Computed values

Crystal; Symmetry; System; Theory; Remark; Frequency of the lowest phonon-scattering resonance, sharp or broad, determined from scattering phase shifts [THz]
beta-Si3N4; P63/m; Pb on Si's site, neutral; r2SCAN + T-matrix; "not checked against measurements; this method makes the pure crystal's conductivity far too high"; 2.5